Computed values

Na3Tb2ScTe6 [C2/m] by r2SCAN+rVV10 → electric field gradient (EFG) V<sub>zz</sub> at scandium nuclei -0.46 ×10²¹ V/m², η of the EFG at Sc 0.19, Sc NQCC (absolute value) 2.46 MHz, highest pure quadrupole resonance frequency of scandium 0.524 MHz